Simulation summary

Within r2SCAN+rVV10, an N atom (in F5H5HfN3W; bonded to 2 H and Hf) of the adsorbed product of the step Hf-N-H* + WF6 → Hf-N-WF5* + HF (earlier: HfCl4 binds at N-H and loses Cl as HCl, then NH3 replaces the grafted group's Cl with NH2, releasing HCl (three times)) on β-Si3N4(0001) (6.0 NH2/nm², 6.0 NH/nm²) (coverage 0.67 × 10¹⁴ cm⁻²) (remark: the product may have lower forms) is found to have a bond length d(N-H) of 1.01 angstrom, a bond length d(N-Hf) of 2.07 angstrom and a z coordinate relative to the highest non-hydrogen atom of the slab without adsorbate of 1.7 angstrom.
Within r2SCAN+rVV10, an N atom (in Cl2H2HfN; bonded to 2 H and Hf; accepting an H bond from O) of the adsorbed product of the step O-HfCl3* + NH3 → O-HfCl2(NH2)* + HCl (earlier: HfCl4 binds at O-H and loses Cl as HCl) on α-cristobalite SiO2(101) with 4.9 Q³ silanols/nm² (coverage 0.61 × 10¹⁴ cm⁻²) (remark: the product may have lower forms) is found to have a bond length d(N-H) of 1.01 angstrom, a bond length d(N-Hf) of 2.05 angstrom, a H···acceptor distance of the hydrogen bond accepted from O of 1.82 angstrom and a z coordinate relative to the highest non-hydrogen atom of the slab without adsorbate of 1.4 angstrom.